{"compound": "gaseous WSCl2", "system": "name: dichlorosulfidotungsten", "method": "ωB97M-V//ωB97X-D3(BJ)", "remark": "a ground state's spin is unsure", "W 5d contribution to the orbital occupied by the extra electron at the optimized anion geometry [%]": 72, "W 6s contribution to the orbital occupied by the extra electron at the optimized anion geometry [%]": 26, "RMS radius of the excess-electron orbital in the relaxed anion [Å]": 1.6}
{"compound": "the aqueous cleavage of the B-O bond of [B(OH)2F-OSiH3]⁻ (a cluster model of borosilicate glass) by acid hydrolysis with H3O⁺", "system": "3 further explicit waters, etchant at 1 mol/L, dissociative path", "method": "LC-ωPBE-D3(BJ)/SMD//B3LYP-D4", "remark": "this method missed its lab check; the change with temperature is unreliable", "log10 of the Eyring rate constant per bond (s⁻¹) at 80 °C and 1 M etchant": 6.5, "log10 of the Eyring rate constant per bond (s⁻¹) at 160 °C and 1 M etchant": 6.0}
{"compound": "gas-phase dissociative electron attachment e⁻ + SiH2(nPr) → SiH2 + nPr⁻", "method": "PBE0-D3(BJ)//ωB97X-D3(BJ)", "remark": "not checked against measurements", "thermochemical threshold at 0 K [eV]": 2.93}
{"compound": "amorphous In-Ga-Zn oxide (In:Ga:Zn = 1:3:6)", "system": "O atom (bonded to 2 Ga and 1 Zn; 2.91 Å from the defect) at interstitial H (charge +1; as a hydroxyl; nearest metals Zn at 2.5 Å, Zn at 2.5 Å, In at 2.7 Å, Ga at 2.9 Å and Zn at 3.0 Å)", "method": "HSE06 on r2SCAN geometries", "remark": "such values missed their lab check; a learned potential made the glass; the structure isn't a minimum in HSE06", "oxygen-17 quadrupolar coupling C_Q [MHz]": -4.93}